{"formula": "Ag2GaAlS4", "sg": "No. 82", "xc": "HSE", "mean atomic volume [Å³ per atom]": 22}
{"formula": "Hf2FeC2", "sg": "No. 139", "case": "double counting: fixed, bands: pbesol, kelvin: 600", "xc": "PBEsol+DMFT at 600 K with a fixed double counting", "spectral weight on magnetic ions normalised to the total at the poorer edge of the DMFT energy gap, assigned 0 if there is no gap or a broad band sets it [%]": 0.00}
{"formula": "CoThCl6", "sg": "No. 52", "xc": "r²SCAN+U+rVV10", "maximum local magnetic moment [Bohr magnetons]": 2.60, "magnetization [T]": 0.00, "magnetic energy difference ΔE = E_other − EFM (lowest-energy other order) [meV per magnetic atom]": -1}
{"formula": "Y2Co2Pd", "sg": "No. 139", "xc": "GGA-PBEsol", "shear modulus G [GPa]": 25, "tensile modulus [GPa]": 68}